Relaxed structures from a DFT study of interstitial O at the threading edge (a-type) dislocation in GaN (P63mc)

They can include metastable forms and reference structures, such as a clean host or a free molecule. Learned potentials proposed many of the starting structures, and made any amorphous part.

The defect in the dipole's cell (Ga340N340O, charge -1, net moment 1 μB), relaxed in r2SCAN:
681
Lattice="27.1075 0 -0.0001 1.6682 27.6389 -0.0003 0 0 10.3674" pbc="T T T"
Ga 19.536 0.178 0.01
Ga 22.93 0.302 0.017
Ga 26.318 0.453 0.012
Ga 2.599 0.611 0.006
Ga 5.98 0.72 0
Ga 17.876 2.91 0
Ga 21.193 2.921 0.006
Ga 24.542 3.033 0.007
Ga 0.806 3.18 0.005
Ga 4.22 3.361 -0.001
Ga 19.548 5.628 0
Ga 22.807 5.67 0.002
Ga 26.094 5.786 0
Ga 21.153 8.392 0.003
Ga 24.285 8.47 0.005
Ga 27.38 8.623 0.005
Ga 3.275 8.835 -0.001
Ga 22.669 11.204 0.007
Ga 25.706 11.358 0.009
Ga 1.595 11.569 0.005
Ga 21.118 13.941 0.004
Ga 24.126 14.1 0.012
Ga 27.117 14.314 0.014
Ga 2.998 14.532 0.008
Ga 6.044 14.643 0
Ga 22.546 16.835 0.015
Ga 25.525 17.062 0.03
Ga 1.43 17.255 0.018
Ga 4.489 17.381 0.008
Ga 23.826 19.81 0.042
Ga 26.878 19.973 0.029
Ga 2.878 20.105 0.015
Ga 6.014 20.172 0.003
Ga 24.944 22.613 0.037
Ga 28.226 22.771 0.019
Ga 4.375 22.88 0.007
Ga 19.528 25.035 0.006
Ga 22.994 25.201 0.033
Ga 26.396 25.365 0.024
Ga 2.651 25.516 0.012
Ga 5.985 25.622 0.002
Ga 20.895 19.569 0.119
Ga 21.672 22.459 0.244
N 20.195 21.302 0.59
N 18.254 19.522 1.832
N 18.018 8.401 1.947
N 14.914 8.505 1.943
N 11.885 8.708 1.938
N 3.29 8.856 1.936
N 9.048 9.107 1.901
N 6.106 9.225 1.887
N 16.548 11.243 1.931
N 19.601 11.163 1.939
N 22.668 11.206 1.948
N 13.551 11.448 1.931
N 1.592 11.588 1.947
N 10.623 11.751 1.922
N 4.532 11.858 1.926
N 7.596 11.925 1.92
N 21.123 13.931 1.936
N 18.086 13.957 1.915
N 15.106 14.184 1.918
N 12.146 14.455 1.922
N 2.988 14.551 1.944
N 9.122 14.627 1.928
N 6.043 14.657 1.935
N 19.601 16.619 1.888
N 22.592 16.768 1.946
N 16.645 16.894 1.891
N 13.684 17.184 1.907
N 4.489 17.391 1.948
N 7.579 17.421 1.938
N 10.656 17.354 1.925
N 15.311 19.903 1.869
N 12.257 20.077 1.915
N 6.019 20.173 1.948
N 9.151 20.164 1.935
N 17.378 22.491 1.864
N 14.091 22.726 1.919
N 10.848 22.862 1.937
N 16.029 25.269 1.939
N 12.628 25.494 1.945
N 16.181 0.196 1.965
N 19.537 0.161 1.979
N 22.946 0.293 1.978
N 12.76 0.409 1.958
N 26.325 0.426 1.973
N 2.602 0.583 1.969
N 9.348 0.633 1.963
N 5.983 0.701 1.969
N 17.874 2.894 1.965
N 21.192 2.903 1.97
N 14.544 2.984 1.962
N 24.548 3.014 1.969
N 0.811 3.152 1.968
N 11.14 3.193 1.965
N 4.223 3.328 1.97
N 7.68 3.444 1.979
N 19.545 5.62 1.96
N 16.287 5.662 1.958
N 22.808 5.659 1.963
N 12.992 5.793 1.962
N 26.102 5.775 1.964
N 2.323 5.94 1.966
N 9.596 6.063 1.974
N 5.744 6.213 1.972
N 21.153 8.392 1.952
N 24.289 8.472 1.955
N 27.39 8.634 1.952
N 25.705 11.365 1.952
N 24.132 14.087 1.95
N 27.11 14.331 1.956
N 25.532 17.075 1.972
N 1.431 17.27 1.958
O 21.059 19.22 1.974
N 23.864 19.802 1.983
N 26.906 19.981 1.97
N 2.89 20.108 1.96
N 25.037 22.605 1.99
N 28.26 22.762 1.972
N 4.386 22.87 1.961
N 7.618 22.909 1.951
N 19.536 25.009 1.981
N 23.041 25.229 1.993
N 26.415 25.345 1.983
N 2.659 25.494 1.97
N 5.988 25.604 1.963
N 9.297 25.609 1.955
N 21.931 22.532 2.116
Ga 18.921 21.298 2.292
Ga 16.681 18.736 2.521
Ga 13.74 19.027 2.548
Ga 15.67 21.715 2.519
Ga 17.711 24.293 2.544
Ga 16.197 2.049 2.59
Ga 19.529 2.01 2.598
Ga 22.896 2.119 2.603
Ga 12.806 2.25 2.59
Ga 26.264 2.254 2.602
Ga 2.551 2.419 2.6
Ga 9.376 2.486 2.595
Ga 5.968 2.558 2.598
Ga 17.905 4.735 2.593
Ga 21.183 4.743 2.597
Ga 14.613 4.825 2.591
Ga 24.483 4.844 2.599
Ga 0.7 4.981 2.597
Ga 11.245 5.028 2.597
Ga 4.102 5.164 2.598
Ga 7.726 5.299 2.638
Ga 16.43 7.5 2.592
Ga 19.58 7.459 2.595
Ga 22.743 7.497 2.599
Ga 13.32 7.621 2.592
Ga 25.896 7.606 2.6
Ga 1.885 7.753 2.599
Ga 10.29 7.835 2.597
Ga 4.871 7.958 2.593
Ga 18.051 10.236 2.589
Ga 21.144 10.225 2.596
Ga 14.988 10.343 2.586
Ga 24.231 10.307 2.602
Ga 27.275 10.47 2.601
Ga 11.986 10.552 2.585
Ga 3.158 10.687 2.594
Ga 9.067 10.912 2.59
Ga 6.077 11 2.589
Ga 19.595 12.986 2.586
Ga 22.664 13.029 2.601
Ga 16.538 13.071 2.576
Ga 25.688 13.197 2.605
Ga 13.549 13.291 2.575
Ga 1.564 13.426 2.601
Ga 10.592 13.572 2.583
Ga 4.541 13.662 2.596
Ga 7.577 13.724 2.59
Ga 21.124 15.737 2.594
Ga 18.054 15.767 2.558
Ga 24.139 15.904 2.61
Ga 15.087 16.025 2.558
Ga 27.096 16.173 2.611
Ga 12.127 16.29 2.57
Ga 2.991 16.373 2.603
Ga 9.104 16.447 2.584
Ga 6.042 16.474 2.594
Ga 19.556 18.377 2.567
Ga 22.604 18.55 2.64
Ga 25.452 18.923 2.622
Ga 1.378 19.102 2.611
Ga 4.47 19.219 2.599
Ga 7.584 19.249 2.588
Ga 10.686 19.185 2.574
Ga 23.46 21.617 2.648
Ga 26.683 21.807 2.612
Ga 2.794 21.937 2.602
Ga 12.435 21.904 2.56
Ga 6.01 22.005 2.591
Ga 9.221 21.995 2.578
Ga 24.758 24.421 2.607
Ga 14.275 24.549 2.558
Ga 28.126 24.587 2.605
Ga 4.345 24.703 2.596
Ga 7.641 24.744 2.587
Ga 10.936 24.695 2.574
Ga 19.527 26.892 2.591
Ga 22.946 27.037 2.606
Ga 16.097 27.104 2.579
Ga 26.332 27.17 2.606
Ga 2.609 27.324 2.601
Ga 12.681 27.332 2.58
Ga 5.98 27.445 2.594
Ga 9.319 27.453 2.587
Ga 7.542 8.411 2.719
Ga 21.391 24.224 2.652
N 18.858 21.324 4.291
N 16.679 18.709 4.447
N 16.436 7.499 4.538
N 19.582 7.461 4.543
N 22.742 7.5 4.546
N 13.333 7.613 4.533
N 25.885 7.604 4.544
N 1.858 7.741 4.536
N 10.312 7.812 4.527
N 4.827 7.93 4.519
N 7.527 8.125 4.521
N 18.048 10.226 4.531
N 21.146 10.218 4.538
N 14.98 10.327 4.527
N 24.235 10.297 4.543
N 11.972 10.53 4.525
N 27.278 10.454 4.542
N 3.161 10.669 4.532
N 9.045 10.863 4.511
N 6.084 10.963 4.504
N 19.594 12.975 4.524
N 22.673 13.018 4.539
N 16.526 13.055 4.514
N 25.698 13.182 4.546
N 13.528 13.266 4.516
N 1.577 13.404 4.542
N 10.569 13.542 4.516
N 4.551 13.64 4.527
N 7.571 13.7 4.518
N 21.13 15.728 4.527
N 18.05 15.759 4.491
N 24.142 15.901 4.55
N 15.072 16 4.497
N 12.108 16.263 4.51
N 3 16.355 4.542
N 9.094 16.428 4.522
N 6.042 16.459 4.532
N 19.604 18.396 4.454
N 22.558 18.585 4.543
N 13.73 19.003 4.493
N 4.471 19.21 4.545
N 7.582 19.24 4.533
N 10.679 19.171 4.518
N 15.658 21.718 4.478
N 12.433 21.904 4.517
N 6.009 22.009 4.548
N 9.221 21.998 4.535
N 17.707 24.356 4.514
N 14.274 24.578 4.525
N 10.935 24.713 4.538
N 7.642 24.759 4.549
N 16.09 27.146 4.546
N 12.676 27.364 4.547
N 19.534 2.038 4.563
N 16.194 2.081 4.557
N 22.894 2.145 4.564
N 12.8 2.285 4.554
N 26.262 2.284 4.562
N 2.55 2.45 4.563
N 9.37 2.512 4.564
N 5.968 2.581 4.568
N 14.615 4.846 4.551
N 17.908 4.752 4.552
N 21.185 4.762 4.555
N 24.479 4.863 4.555
N 0.691 5.003 4.556
N 11.245 5.056 4.559
N 4.095 5.189 4.561
N 7.707 5.314 4.592
N 27.106 16.149 4.553
N 25.447 18.895 4.568
N 1.379 19.088 4.557
N 23.435 21.577 4.611
N 26.663 21.801 4.578
N 2.787 21.941 4.561
N 21.328 24.282 4.612
N 24.756 24.446 4.584
N 28.125 24.607 4.569
N 4.346 24.721 4.559
N 19.523 26.935 4.568
N 22.937 27.061 4.576
N 26.332 27.202 4.57
N 2.61 27.354 4.564
N 5.981 27.47 4.56
N 9.318 27.476 4.553
Ga 18.269 19.641 5.004
Ga 17.474 22.47 5.007
Ga 16.641 16.902 5.133
Ga 15.332 19.893 5.121
Ga 14.118 22.73 5.128
Ga 16.177 0.222 5.178
Ga 19.536 0.183 5.194
Ga 22.936 0.31 5.203
Ga 12.761 0.436 5.174
Ga 26.319 0.453 5.196
Ga 2.6 0.611 5.19
Ga 5.982 0.719 5.183
Ga 9.35 0.652 5.177
Ga 17.876 2.911 5.184
Ga 21.193 2.923 5.19
Ga 14.544 3.007 5.179
Ga 24.543 3.035 5.192
Ga 0.807 3.179 5.189
Ga 11.14 3.221 5.179
Ga 4.221 3.361 5.183
Ga 7.68 3.453 5.182
Ga 19.548 5.629 5.184
Ga 16.293 5.67 5.18
Ga 22.807 5.67 5.186
Ga 12.999 5.803 5.174
Ga 26.094 5.785 5.185
Ga 2.315 5.95 5.176
Ga 9.593 6.079 5.171
Ga 5.755 6.253 5.167
Ga 18.02 8.398 5.182
Ga 21.153 8.39 5.187
Ga 14.918 8.495 5.18
Ga 24.286 8.468 5.19
Ga 27.381 8.62 5.19
Ga 11.889 8.688 5.18
Ga 3.276 8.834 5.183
Ga 9.009 9.05 5.168
Ga 6.121 9.173 5.16
Ga 16.541 11.235 5.176
Ga 19.598 11.158 5.183
Ga 22.67 11.199 5.192
Ga 13.54 11.43 5.172
Ga 25.71 11.351 5.195
Ga 1.597 11.567 5.189
Ga 10.601 11.723 5.173
Ga 4.545 11.832 5.181
Ga 7.59 11.901 5.176
Ga 21.122 13.927 5.19
Ga 18.077 13.959 5.171
Ga 24.138 14.079 5.203
Ga 15.091 14.173 5.16
Ga 27.122 14.31 5.197
Ga 12.128 14.434 5.167
Ga 3.001 14.531 5.192
Ga 6.046 14.643 5.183
Ga 9.112 14.611 5.176
Ga 19.586 16.636 5.182
Ga 22.585 16.767 5.227
Ga 25.54 17.056 5.211
Ga 13.677 17.166 5.15
Ga 1.438 17.255 5.203
Ga 10.652 17.34 5.168
Ga 4.494 17.381 5.192
Ga 7.578 17.412 5.181
Ga 26.895 19.97 5.218
Ga 2.886 20.105 5.2
Ga 12.269 20.067 5.154
Ga 6.02 20.172 5.187
Ga 9.157 20.16 5.174
Ga 24.988 22.619 5.242
Ga 28.237 22.773 5.207
Ga 4.381 22.881 5.192
Ga 7.621 22.917 5.179
Ga 10.859 22.869 5.163
Ga 19.518 25.05 5.196
Ga 23.022 25.234 5.236
Ga 16.041 25.288 5.156
Ga 26.401 25.367 5.205
Ga 2.654 25.517 5.196
Ga 12.637 25.512 5.164
Ga 5.988 25.622 5.185
Ga 9.301 25.625 5.176
Ga 21.002 19.279 5.306
Ga 23.867 19.78 5.262
Ga 21.862 22.543 5.301
N 18.203 19.537 6.938
N 17.327 22.525 6.983
N 16.178 0.197 7.149
N 12.758 0.412 7.141
N 9.346 0.635 7.146
N 17.875 2.894 7.149
N 14.544 2.985 7.146
N 11.139 3.194 7.149
N 19.546 5.62 7.144
N 16.287 5.663 7.142
N 22.808 5.66 7.147
N 12.993 5.794 7.145
N 26.101 5.775 7.148
N 2.322 5.94 7.15
N 18.019 8.404 7.131
N 21.153 8.395 7.136
N 14.915 8.507 7.127
N 24.287 8.476 7.139
N 27.388 8.637 7.136
N 11.885 8.708 7.122
N 3.289 8.856 7.12
N 9.048 9.107 7.084
N 6.105 9.225 7.07
N 16.55 11.248 7.116
N 19.601 11.17 7.123
N 22.665 11.215 7.133
N 13.551 11.447 7.114
N 25.701 11.372 7.137
N 1.591 11.589 7.13
N 10.623 11.751 7.106
N 4.531 11.858 7.109
N 7.596 11.925 7.103
N 18.089 13.976 7.101
N 21.118 13.953 7.12
N 24.123 14.11 7.14
N 15.105 14.183 7.099
N 27.108 14.333 7.139
N 12.146 14.454 7.106
N 2.986 14.551 7.128
N 9.121 14.627 7.112
N 6.042 14.657 7.119
N 19.595 16.679 7.093
N 16.637 16.892 7.066
N 13.681 17.183 7.092
N 1.428 17.27 7.143
N 4.487 17.392 7.132
N 7.577 17.421 7.121
N 10.654 17.354 7.108
N 20.997 19.55 7.1
N 15.292 19.908 7.063
N 2.886 20.108 7.144
N 12.248 20.078 7.097
N 6.016 20.173 7.132
N 9.147 20.165 7.118
N 21.773 22.463 7.136
N 14.065 22.739 7.085
N 4.379 22.869 7.145
N 7.613 22.909 7.133
N 10.839 22.865 7.117
N 16.021 25.273 7.124
N 12.622 25.498 7.127
N 5.985 25.604 7.147
N 9.294 25.61 7.138
N 19.535 0.156 7.162
N 22.938 0.282 7.163
N 26.323 0.424 7.157
N 2.6 0.582 7.153
N 5.981 0.702 7.152
N 21.191 2.901 7.154
N 24.546 3.01 7.153
N 0.81 3.152 7.152
N 4.222 3.328 7.154
N 7.68 3.444 7.163
N 9.595 6.063 7.158
N 5.743 6.213 7.156
N 22.57 16.832 7.151
N 25.53 17.078 7.15
N 23.876 19.81 7.184
N 26.899 19.979 7.157
N 24.987 22.602 7.187
N 28.241 22.758 7.159
N 19.514 25.01 7.169
N 23.023 25.198 7.191
N 26.411 25.341 7.164
N 2.656 25.492 7.154
Ga 18.06 15.794 7.749
Ga 15.084 16.021 7.74
Ga 19.605 18.496 7.735
Ga 16.66 18.718 7.693
Ga 13.724 19.025 7.736
Ga 18.493 21.22 7.704
Ga 15.6 21.73 7.704
Ga 12.418 21.906 7.739
Ga 17.692 24.304 7.732
Ga 14.264 24.557 7.742
Ga 16.197 2.05 7.774
Ga 19.53 2.006 7.782
Ga 22.892 2.112 7.788
Ga 12.805 2.251 7.773
Ga 26.262 2.252 7.786
Ga 2.55 2.419 7.784
Ga 9.374 2.487 7.779
Ga 5.967 2.559 7.782
Ga 17.906 4.735 7.777
Ga 21.183 4.742 7.781
Ga 14.613 4.826 7.774
Ga 24.482 4.842 7.783
Ga 0.699 4.981 7.781
Ga 11.245 5.029 7.78
Ga 4.101 5.164 7.782
Ga 7.724 5.299 7.821
Ga 16.431 7.501 7.776
Ga 19.58 7.46 7.779
Ga 22.743 7.498 7.783
Ga 13.321 7.622 7.776
Ga 25.894 7.607 7.784
Ga 1.884 7.755 7.782
Ga 10.29 7.835 7.78
Ga 4.87 7.958 7.777
Ga 18.052 10.239 7.773
Ga 21.143 10.23 7.78
Ga 14.99 10.346 7.77
Ga 24.228 10.312 7.786
Ga 27.272 10.475 7.785
Ga 11.986 10.552 7.769
Ga 3.157 10.688 7.777
Ga 9.066 10.912 7.773
Ga 6.076 11 7.773
Ga 19.596 12.996 7.771
Ga 22.658 13.043 7.786
Ga 16.542 13.079 7.76
Ga 25.679 13.21 7.79
Ga 13.549 13.29 7.758
Ga 1.561 13.427 7.784
Ga 10.591 13.571 7.767
Ga 4.54 13.662 7.78
Ga 7.577 13.724 7.774
Ga 21.113 15.767 7.78
Ga 24.115 15.943 7.801
Ga 27.089 16.174 7.794
Ga 12.124 16.288 7.755
Ga 2.988 16.374 7.787
Ga 9.102 16.446 7.768
Ga 6.04 16.474 7.778
Ga 22.475 18.679 7.825
Ga 25.437 18.919 7.816
Ga 1.372 19.103 7.796
Ga 4.467 19.22 7.783
Ga 7.581 19.249 7.771
Ga 10.679 19.185 7.757
Ga 23.36 21.614 7.818
Ga 26.653 21.802 7.802
Ga 2.783 21.937 7.786
Ga 6.005 22.005 7.775
Ga 9.215 21.996 7.761
Ga 21.34 24.171 7.82
Ga 24.757 24.422 7.804
Ga 28.122 24.584 7.79
Ga 4.343 24.703 7.78
Ga 7.639 24.744 7.77
Ga 10.932 24.697 7.757
Ga 19.523 26.892 7.779
Ga 22.936 27.019 7.799
Ga 16.093 27.109 7.76
Ga 26.33 27.167 7.792
Ga 2.608 27.323 7.785
Ga 12.678 27.336 7.763
Ga 5.978 27.445 7.778
Ga 9.318 27.454 7.771
Ga 7.542 8.411 7.902
N 18.392 21.232 9.508
N 16.609 18.662 9.624
N 19.533 2.035 9.747
N 16.193 2.081 9.741
N 22.892 2.14 9.747
N 12.799 2.288 9.738
N 26.261 2.284 9.746
N 2.549 2.45 9.747
N 9.368 2.515 9.748
N 14.616 4.847 9.735
N 17.909 4.752 9.736
N 21.185 4.761 9.739
N 24.479 4.862 9.739
N 0.691 5.003 9.739
N 11.244 5.057 9.743
N 4.094 5.19 9.745
N 16.437 7.499 9.721
N 19.583 7.461 9.726
N 22.741 7.5 9.729
N 13.333 7.612 9.716
N 25.884 7.605 9.727
N 1.857 7.742 9.719
N 10.311 7.812 9.71
N 4.826 7.931 9.703
N 7.526 8.125 9.704
N 18.049 10.226 9.715
N 21.146 10.22 9.722
N 14.98 10.326 9.71
N 24.233 10.3 9.727
N 11.97 10.527 9.709
N 27.274 10.458 9.725
N 3.159 10.67 9.715
N 9.044 10.862 9.694
N 6.083 10.963 9.687
N 19.594 12.978 9.708
N 22.668 13.024 9.722
N 16.526 13.054 9.697
N 25.688 13.193 9.729
N 13.522 13.259 9.699
N 1.572 13.406 9.726
N 10.566 13.54 9.7
N 4.549 13.64 9.71
N 7.569 13.7 9.702
N 21.121 15.739 9.706
N 18.046 15.763 9.677
N 24.113 15.932 9.736
N 15.051 15.98 9.678
N 27.094 16.153 9.738
N 12.099 16.26 9.694
N 2.994 16.356 9.726
N 9.088 16.427 9.705
N 6.038 16.458 9.715
N 19.588 18.442 9.652
N 13.698 18.998 9.677
N 1.367 19.089 9.742
N 4.464 19.211 9.729
N 7.575 19.239 9.717
N 10.665 19.169 9.702
N 15.548 21.734 9.664
N 2.781 21.941 9.744
N 12.395 21.906 9.699
N 6.002 22.009 9.731
N 9.206 21.998 9.718
N 17.679 24.354 9.703
N 14.255 24.587 9.71
N 4.344 24.721 9.742
N 10.927 24.717 9.722
N 7.638 24.761 9.732
N 16.084 27.155 9.728
N 2.609 27.354 9.748
N 12.671 27.37 9.73
N 5.98 27.47 9.743
N 9.315 27.478 9.737
N 5.967 2.582 9.751
N 7.705 5.314 9.775
N 22.442 18.671 9.766
N 25.42 18.898 9.759
N 23.375 21.615 9.788
N 26.648 21.803 9.761
N 21.318 24.247 9.788
N 24.755 24.452 9.771
N 28.121 24.607 9.753
N 19.518 26.931 9.753
N 22.932 27.051 9.761
N 26.331 27.201 9.754
Ga 6.12 9.174 10.343
Ga 15.085 14.16 10.346
Ga 12.126 14.431 10.35
Ga 19.588 16.675 10.334
Ga 16.616 16.871 10.325
Ga 13.668 17.162 10.333
Ga 18.174 19.536 10.28
Ga 15.296 19.893 10.294
Ga 12.25 20.069 10.34
Ga 17.297 22.519 10.288
Ga 14.055 22.744 10.331
Ga 10.837 22.873 10.349
Ga 16.024 25.304 10.341
Ga 12.626 25.52 10.349
Ga 16.176 0.221 10.362
Ga 12.757 0.441 10.358
Ga 9.346 0.655 10.361
Ga 14.544 3.007 10.363
Ga 11.139 3.223 10.363
Ga 7.678 3.454 10.365
Ga 16.293 5.67 10.363
Ga 12.999 5.802 10.358
Ga 2.314 5.951 10.359
Ga 9.592 6.079 10.355
Ga 5.755 6.254 10.35
Ga 18.02 8.398 10.366
Ga 14.918 8.494 10.364
Ga 11.888 8.686 10.364
Ga 9.008 9.05 10.352
Ga 16.541 11.234 10.359
Ga 19.599 11.161 10.366
Ga 13.538 11.425 10.357
Ga 10.6 11.722 10.356
Ga 4.543 11.832 10.365
Ga 7.589 11.901 10.36
Ga 18.078 13.963 10.35
Ga 9.11 14.61 10.359
Ga 10.646 17.339 10.352
Ga 7.574 17.412 10.364
Ga 9.147 20.161 10.358
Ga 7.612 22.918 10.363
Ga 9.296 25.628 10.36
